Simulation summary

| Compound | Symmetry | Case | Method | Remark | Result |
|---|---|---|---|---|---|
| BaZn2Al | R-3m | (11-20) surface, 8.8 Å film | DFT (r2SCAN) | - | work function φ 3.19 eV |
| tetragonal BaMnRhP2(100) | I-4m2, tetragonal | d_slab = 3.9 Å | DFT-PBEsol | - | theoretical energy band gap 0.00 eV |
| hexagonal YNi2Ge(10-10) | P63/mmc, hexagonal | d_slab = 10.5 Å | HSEsol | - | density of states N(E) averaged over approximately EF ± 0.2 eV 0.459 states/eV per atom |
| cubic Ba2IrMnO6 | Fm-3m, cubic | neutral Ir monovacancy (VIr), pure-element reservoirs, 40-atom supercell | DFT (LDA) | doubtful: it includes the strain energy of another functional's geometry | formation enthalpy 2.44 eV |
| monoclinic Ag2Zn2TeO6(010) | C2/m, monoclinic | d_slab = 4.6 Å | mBEEF | doubtful: it includes the strain energy of another functional's geometry | E_surf 0.57 J/m² |
| orthorhombic V13Pd3 | Amm2, orthorhombic | neutral vanadium monovacancy (v_V) (site 4 of 7), 32-atom supercell | vdW-DF3-opt1 | - | density of states N(E) averaged over approximately EF ± 0.4 eV 1.130 states/eV per atom |
| VNi5 | Cmmm | (100) surface, 5.2 Å film | DFT-PBEsol | - | work function φ 4.85 eV |
| orthorhombic Zr2ZnN(100) | Cmcm, orthorhombic | d_slab = 8.1 Å | HISS | - | work function φ 3.08 eV |
| orthorhombic Bi2InSbTe6(010) | Imm2, orthorhombic | d_slab = 12.7 Å | hybrid DFT (HSE06) | - | density of states N(E) averaged over approximately EF ± 0.2 eV 0.397 states/eV per atom |
| RuCoNi | C2/m | - | PBEsol+DMFT | - | largest lasting magnetic moment of any d shell in the paramagnetic regime 0.719 Bohr magnetons; largest instantaneous d-shell magnetic moment 1.623 Bohr magnetons; quasiparticle mass enhancement 1.896 |
| tetragonal SrMgZnGe2(100) | I-4m2, tetragonal | d_slab = 8.8 Å | r2SCAN+SOC | - | E_surf 0.89 J/m² |
| orthorhombic ordered Mg0.4Zn0.6S(100) | Imm2, orthorhombic | d_slab = 5.8 Å | DFT (r2SCAN) | - | IP 6.30 eV |